Computed values

## defect complex V_O + 2 H near the heterointerface of an amorphous HfO2 film on amorphous SiO2, 5.5 Å into the amorphous SiO2 from interface 1
HISS results
remark: one site in one model; a metastable level in HSE06; the passivant doesn't stay bonded at the defect; its depth differs with its charge; the same calculation in HSE06 missed its lab check
(+4/+3) charge transition level above the VBM of amorphous HfO2: 2.80 eV
(+2/+1) charge transition level above the VBM of amorphous HfO2: 5.59 eV

## interstitial H near the a-HfO2/a-Al2O3 interface, 1.1 Å into the amorphous Al2O3 from interface 1, bonded to 1 O at charge +1, bonded to 1 Al + 1 Hf at charge -1
TASK results
remark: one site in one model; a metastable level in HSE06; its depth differs with its charge; the same calculation in HSE06 missed its lab check
(+1/0) charge transition level above the VBM of amorphous HfO2: 4.67 eV

## interstitial H defect in the near-interface region of an amorphous HfO2/monolayer WSe2 stack, 0.3 Å into the monolayer WSe2 from interface 2, bonded to 1 O at charge +1, bonded to 1 Se at charge -1
HSE06+D3(BJ) results
remark: one site in one model; one charge is only metastable; includes a wider rearrangement of the stack; the defect moves or rebonds away from this site; its depth differs with its charge; this method missed its lab check
(+1/-1) charge transition level above the VBM of amorphous HfO2: 4.69 eV
CTL (+1/-1) depth below the a-HfO2 CBM: 0.86 eV

## interstitial O near the a-HfO2/a-In3GaZn2O8 interface, 0.8 Å into the amorphous HfO2 from interface 2, bonded to 3 Hf + 1 Zn at charge 0, bonded to 3 Hf + 1 Zn at charge -2
HSE results
remark: one site in one model; a metastable level; this method missed its lab check
(-1/-2) charge transition level above the VBM of amorphous HfO2: 1.55 eV
CTL (-1/-2) depth below the a-HfO2 CBM: 4.00 eV